Simulation summary

optB88-vdW predicts that trigonal PtCuAl3 (No. 156) has a mean density of states in a window of roughly ±0.4 eV centred on E_F of 0.213 states/eV per atom.